Computed values

TiTa₂C₃ (Immm, No. 71), neutral carbon vacancy (V_{C}) by r²SCAN with the RPA's correction → RPA-corrected carbon vacancy formation energy 0.75 eV
ZrNb₃C₄ (R3̄m, No. 166), neutral carbon vacancy (V_{C}) by r²SCAN with the RPA's correction → RPA-corrected carbon vacancy formation energy 0.21 eV